First-principles data

With r2SCAN+rVV10, we obtain for orthorhombic Sn₂SiGeO₈ (Immm) (remark: doubtful: it includes the strain energy of another functional's geometry) an excess enthalpy over a mechanical mixture of Cmmm SnGeO₄ and Cmmm SnSiO₄ of 3.870 meV/atom.

With DFT-PBEsol, we obtain for rock-salt TaC (Fm-3m) a lattice parameter a of 4.443 Å, a D_calc of 14.61 g/cm³, an avg. NN distance r_NN of 2.222 Å and a minimum nearest-neighbour distance of 2.222 Å. When TaC (Fm-3m) is measured, a = 4.45 Å and the density is 14800 kg/m³, or 14.8 g/cm³ (rock salt).

With hybrid DFT (HSE06), we obtain for the (100) surface plane of orthorhombic Al₂InSbAs₂ (Imm2) (10.5-Å-thick slab) a calculated band-gap energy of 1.2 eV.

With HSE06@PBE, we obtain for the (001) surface plane of reidite (zirconium(IV) silicate) (10.5-Å-thick slab) an ionization potential (IP) of 8.7 eV.

With DFT-PBE, we obtain for the (101̄0) surface plane of wurtzite zinc telluride (P6₃mc) (14.8-Å-thick slab) an electron affinity χ of 3.3 eV. Measurements on ZnTe (F-43m) find an electron affinity of 3.5 eV (approximate value).

With SevenNet-l3i5 (machine-learned potential), we obtain for trigonal AlB₂P₂As (P3m1) (remark: doubtful: it relaxed to a cell whose proportions differ from the given one's by over 8%) an elastic stiffness constant C44 of 32.36 GPa.

With DFT-PBEsol, we obtain for the (110) surface plane of cubic AuLa (Pm3̄m) (21.0-Å-thick slab) a surface formation energy of 0.8 J m-2.

With DFT-PBE, we obtain for a neutral Cu antisite on the Al site (Cu_Al) (next to 5 Al, 3 Cu, 2 Mo and 2 Ta) in monoclinic Al₆Cu₂Mo₂Ta (Cm) (33-atom simulation cell) a DOS near E_F (about ±0.4 eV) of 0.506 states/eV per atom.

With DFT-PBE, we obtain for the (100) surface plane of monoclinic In₂MoWAs₂ (C2/m) (18.7-Å-thick slab) a work function of 4.0 eV.

Calculations on the (11-20) surface of InGaNAs (P3m1) (7.5 Å film) with PET-MAD-S 1.6 (machine-learned potential) yield a surface formation energy of 0.6 J m-2.

Calculations on MgAl2O4 (Imma) with DFT-PBE yield a calculated largest energy gap near the Fermi level of 4.547 eV and a calculated gap between the highest occupied and lowest unoccupied levels of 4.547 eV.

Calculations on a two-dimensional structure of Zr₄S₄TeSe₃ with DFT (r2SCAN) yield an avg. NN distance r_NN of 2.625 Å, a thickness between the outermost atoms of 3.504 Å, a lattice parameter a of 7.548 Å, a b-axis lattice constant of 13.06 Å, an average bond length from Se to its 3 closest atoms of 2.690 Å and an average bond length from Te to its 3 closest atoms of 2.917 Å.

With DFT-PBE, we obtain for Ga4P2AsSb (R3m) (remark: doubtful: it includes the strain energy of another functional's geometry) a formation energy from the elements of -0.3 eV atom⁻¹.

Calculations on the (110) surface plane of orthorhombic ordered Ba₀.₅Sr₀.₅Si₂ (C222₁) (6.7-Å-thick slab) with DFT (r2SCAN) yield a calculated band-gap energy of 0.0 eV.

With GLLB-SC, we obtain for a two-dimensional structure of monoclinic MoW₂S₅Te (Cm) (1L nanosheet) a calculated band-gap energy of 2.4 eV.

Calculations on a two-dimensional structure of PtMnSe₃S with DFT (LDA) (remark: doubtful) yield an ionization potential (IP) of 5.8 eV.

Calculations on B incorporated on the Si sublattice (B_Si) in monoclinic Mg₂GeSiN₄ (P2₁) (1/4 substitution) with DFT-PBEsol yield a lattice parameter a of 5.352 Å, a b-axis lattice constant of 5.024 Å, a length of lattice vector c of 6.527 Å, a doped-site bond distance d_avg, averaged over the 4 nearest neighbours of 1.608 Å and a relative change in volume per atom of -1.997 %.

With DFT-PBE, we obtain for monoclinic Ni₂ZnPt₃ (C2/m) a magnetization M of 0.3 Bohr magnetons per atom.

Calculations on rhombohedral In₇P₅As₂ (R3m) with PET-OMat-S (machine-learned potential) yield an elastic stiffness constant C44 of 25.66 GPa, a polycrystalline Poisson's ratio ν (Hill average) of 0.273 and an empirically estimated Vickers hardness of 4.430 GPa.

With revTPSS, we obtain for a neutral W vacancy in WAl5 (P6322) (36-atom cell, Al-rich) (remark: doubtful: it includes the strain energy of another functional's geometry) a formation energy E_f of 2.0 eV.

With DFT-PBE, we obtain for O incorporated on the N sublattice (O_N) in rhombohedral Ti₂CN (R3̄m) (with 14.3% oxygen) a lattice parameter a of 3.033 Å, a length of lattice vector c of 14.93 Å, a doped-site bond distance d_avg, averaged over the 6 nearest neighbours of 2.212 Å and a relative change in volume per atom of 0.316 %.

Calculations on a neutral vacant Ga site (Va_Ga) (next to 3 As and 1 P) in monoclinic Ga₂In₃P₃As₂ (Cm) (30-atom simulation cell, with respect to the elemental phases) with DFT-PBEsol (remark: doubtful) yield a formation energy E_f of 3.5 eV.

Calculations on the (112̄0) surface plane of trigonal ordered Mg₀.₅Zn₀.₅Te (P3m1) (8.8-Å-thick slab) with PBE+D3(BJ) yield an electron affinity χ of 3.3 eV.

Calculations on chalcopyrite zinc silicon diphosphide with DFT (r2SCAN) yield a lattice parameter a of 5.373 Å, a length of lattice vector c of 10.46 Å, a D_calc of 3.420 g/cm³, an avg. NN distance r_NN of 2.280 Å and a minimum nearest-neighbour distance of 2.253 Å. Experiment gives it a = 5.407, c = 10.451 Å (tetragonal) and a density of 3.39 g/cm³ (X-ray).

With SevenNet-l3i5 (machine-learned potential), we obtain for the (112̄0) surface plane of hexagonal Al₂CuAgO₄ (P6̄m2) (7.3-Å-thick slab) a surface formation energy of 1.1 J m-2.

With DFT-PBEsol, we obtain for the (101) surface of PtS (P42/mmc) (6.0 Å film) an avg. NN distance r_NN of 2.254 Å, a geometric slab thickness excluding atomic radii of 4.445 Å and a minimum nearest-neighbour distance of 2.229 Å.

Calculations on the (110) surface plane of rock-salt rubidium bromide (Fm3̄m) (12.4-Å-thick slab) with PBE0@PBE yield an electron affinity χ of 1.1 eV.

Calculations on the (0001) surface plane of rhombohedral Ag (metallic silver) (R3̄m) (21.3-Å-thick slab) with DFT-PBEsol yield a DOS near E_F (about ±0.2 eV) of 0.294 states/eV per atom.

With DFT-PBE, we obtain for F incorporated on the O sublattice (F_O) (site 2 of 6) in trigonal YLa₃O₆ (P3m1) (with 5.56% fluorine) (remark: doubtful) a length of lattice vector c of 12.27 Å.

With DFT-PBE, we obtain for a neutral O interstitial in HfTiSi2O8 (Cmmm) (24-atom cell) a max. displacement of host atoms of 0.704 Å.

Calculations on the (100) surface plane of tetragonal Sn₂Cu₂La (P4/nmm) (9.0-Å-thick slab) with DFT-PBE yield a surface formation energy of 0.9 J m-2.

With LAK, we obtain for NaCl-type cadmium monosulfide a calculated lowest direct band-gap energy E_dir of 3.205 eV. As measured, CdS (wurtzite, P63mc) has a band gap of 2.42 eV (at Γ).